bare (0001) face of ruthenium, TiCl4 adsorbed on a full inhibitor layer of acetic acid (bound by AcOH → C2H3O2* + ½ H2; 7.6 per nm²), 1.57 nm² supercell by transition-state theory on optB88-vdW//r2SCAN+rVV10 (remark: not checked against measurements; the adsorbed precursor is ionized, so this holds only at about one per cell; with estimated vibrations) → Arrhenius activation energy of molecular desorption at 250 °C 0.67 eV, log10 k_des (k_des in s⁻¹) for desorption of the intact molecule at 150 °C 8.1, log10 k_des (k_des in s⁻¹) for desorption of the intact molecule at 250 °C 9.7, log10 k_des (k_des in s⁻¹) for desorption of the intact molecule at 350 °C 10.7
W(NtBu)2(NMe2)2 adsorbed on hydroxylated hexagonal La2O3(0001), with 10.0 OH per nm², molecular adsorbate, areal density 0.83 nm⁻² by r2SCAN+rVV10 (remark: one of several forms of this termination; the surface is metastable, as it has a lower form; a bond of the surface opens) → net QTAIM charge of the adsorbate -0.06 e, vacuum energy level shift on adsorption 0.04 eV
Hf0.5Zr0.5O2 (T phase, P42/nmc symmetry), lattice-matched to the polar phase's (011) plane under +1% biaxial strain, own minimum-energy orientation, cation disorder from a single Hf16Zr16O64 SQS by r2SCAN+rVV10 → cell volume per cation 33.93 Å^3, mean in-plane stress (tensile positive) 3.7 GPa
amorphous ternary oxide containing indium and gallium in a mole ratio of 1 to 2, O atom (of a hydroxyl; neighbours Ga at 2.08 Å (which has 6 O), Ga at 2.09 Å (6 O), In at 2.26 Å (4 O); H at 0.969 Å; 0.97 Å from the defect) at interstitial H (charge -1; as a hydroxyl; nearest metals Ga at 2.3 Å, Ga at 2.5 Å, In at 2.7 Å, Ga at 2.9 Å and In at 3.1 Å) by r2SCAN meta-GGA (remark: not checked against measurements; a learned potential made the glass; metals trap two of the electrons, and in HSE06 such forms are almost never as stable as charge +1; without the cell's charged background, about 0.2 eV higher per unit of positive charge; with the core hole its sign may differ) → initial-state O 1s core-level binding energy shift relative to the O average in the defect-free film 1.10 eV, O 1s BE shift (initial state only, same atom, defective minus pristine) 1.51 eV
tetragonal strontium titanate (I4/mcm, no. 140), titanium-site vacancy (V_Ti), charge -1, spin 1/2, about C1 symmetry, nucleus: O with 1 O at 1.32 Å and 2 Sr at 2.49 to 2.50 Å, part of the defect and with the most spin by r2SCAN on HSE06 geometries (remark: this charge is never the stable one; the state is in doubt; some of the distortion may be the host's own; in a test radical the isotropic part was over 25% off the all-electron value) → isotropic hyperfine interaction with the oxygen-17 nucleus -70.8 MHz, electron–nuclear dipolar coupling constant T for ¹⁷O (A∥ = A_iso + 2T) -86.3 MHz
gaseous Nb(SH)3, name: tris(sulfanyl)niobium by B2GP-PLYP-D3(BJ)//ωB97X-D3(BJ) (remark: not checked against measurements) → vertical detachment energy of the isomerized anion 2.25 eV
DMAC (AlMe2Cl) on bare Al(111), molecular adsorbate, areal density 0.91 nm⁻² by rev-vdW-DF2 (remark: the same calculation in r2SCAN+rVV10 missed its lab check; counts from the monomer, though the vapour can be largely dimers) → adsorption energy, defined as E(adsorbate/surface) − E(surface) − E(free adsorbate) -0.92 eV
interstitial O in a stack of orthorhombic Hf0.5Zr0.5O2 between TiN(111) electrodes with 5.6 more O per nm², 5.5 Å from the electrode's outer plane at interface 1, in the orthorhombic Hf0.5Zr0.5O2, 6.3×10¹³ per cm² by r2SCAN meta-GGA (remark: one site in one model; the oxide holds a little charge at the Fermi level) → stable charge state for E_F at the electrode Fermi level -2 e
interstitial H near the interface of SiO2 on 4H-SiC(1-100), 5.6 Å into the amorphous SiO2 from interface 2, bonded to 1 O at charge +1, bonded to 1 Si at charge -1 by HSE06 hybrid DFT (remark: one site in one model; the H stays a proton, with its electrons on the stack's own atoms; this method missed its lab check) → effective correlation energy U (negative for negative-U behavior), charge state 0 -1.14 eV
RhCl3 adsorbed on Rh(111) by optB88-vdW//rev-vdW-DF2 (remark: the same calculation in rev-vdW-DF2 missed its lab check; some starts fell apart, so it may be short-lived) → energy of adsorption (negative = exothermic) -4.88 eV, E_form (ref. Rh(s), HCl(g), H2(g)) -2.44 eV
isolated Kr⁰–Rh⁰ atom pair, lowest-lying state found, central collision (b = 0), energy in the centre-of-mass frame by scalar-relativistic Hartree-Fock (remark: not checked against measurements) → distance of closest approach at 1000 eV 0.653 Å, distance of closest approach at 3000 eV 0.4662 Å
gaseous BiMe2, name: dimethylbismuth by CCSD(T)//ωB97X-D3(BJ) → adiabatic ionisation energy 7.14 eV